DFT results

## tetragonal La4Mg3Zn [P4/mmm, #123], neutral Zn on the La site (14-fold site), 32-atom cell, from the pure elements
r²SCAN+SOC results
remark: doubtful: it includes the strain energy of another functional's geometry
formation energy: 0.88 eV

## YIn6GaN8 [P-42m], neutral Y-on-In antisite (site 2 of 3), 32-atom cell, from the pure elements
DFT-r2SCAN results
formation energy: -2.88 eV